Calculated properties

crystal & case & functional & remark & thermodynamically stable charge state at E$_{F}$ = E$_{VBM}$ of monoclinic ZrO$_{2}$ [e] & stable charge with the Fermi level at the CBM of monoclinic ZrO$_{2}$ [e] \\
\hline
O_i near the m-ZrO$_{2}$(001)/a-SiO$_{2}$ interface & 3.6 Å into the monoclinic ZrO2 from interface 1, bonded to 1 O + 3 Zr at charge +2, bonded to 3 Zr at charge -2 & HISS & one site in one model; shallow levels aren't counted; includes a wider rearrangement of the stack; the defect moves or rebonds away from this site; its depth differs with its charge & 2 & -2 \\